formula	system	functional	result
[Ni(C2H4N4)(OH)(H2O)4]⁺ dissolved in water	octahedral, triplet, ligand bound by 1 ring N, protonated at ring N; ligand, in any protonation state: 3-amino-1,2,4-triazole	B3LYP-D4/C-PCM with no outer waters	bond length d(Ni–N) to the ligand's ring donor atom 2.062 Å; d(Ni–OH) 2.005 Å; shortest Ni–O(water) distance 2.134 Å; Ni–H2O bond length (max) 2.157 Å
aqueous-phase [Ni(C3H3NS)(H2O)5]2+	octahedral, triplet, ligand bound by 1 ring N; ligand, in any protonation state: thiazole	B3LYP-D4/C-PCM with no outer waters	bond length d(Ni–N) to the ligand's ring donor atom 2.059 Å; shortest Ni–O(water) distance 2.098 Å; Ni–H2O bond length (max) 2.106 Å